According to rev-vdW-DF2//r2SCAN+rVV10, the reaction SiH3* → SiH2* + H* (decomposition of an adsorbed fragment; the group's H moves to a surface Si atom that is three or more bonds from its site, and its Si atom bonds to a surface Si atom that is two bonds from its site) at the two atoms of one dimer (Si-SiH3 and Si-H) on otherwise clean Si(001)-2×1, strained by +1.5% in its plane (2.44 nm² cell) (remark: r2SCAN+rVV10 missed its lab check on barriers; a bare dimer is flat rather than buckled in some state; a lower path may exist; a spin crossing wasn't calculated; on this stretched face a flat dimer may be lower) has an activation energy of 1.01 eV and an activation energy for the back reaction of 1.38 eV.
According to HSE06-D3(BJ)//r2SCAN+rVV10, the reaction C6H15OSi* + H* → C6H16OSi at a full inhibitor layer of butyl(dimethylamino)dimethylsilane (bound by SiMe2(nBu)(NMe2) + H* → SiC6H15* + C2H7N; 0.7 per nm²) on methylated amorphous SiO2 with 2.8 × 10¹⁴ Si-CH3/cm² and 1.4 × 10¹⁴ OH/cm² (SiOCH model) (A = 1.45 nm² per cell) (remark: r2SCAN+rVV10 missed its lab check on layers' densities and losses; from a constrained structure, not a true saddle; one patch of a glass that a learned potential made; the products lie above the transition state; the saddle may be that of another motion; the slab may have a lower form) has an activation barrier of 5.91 eV.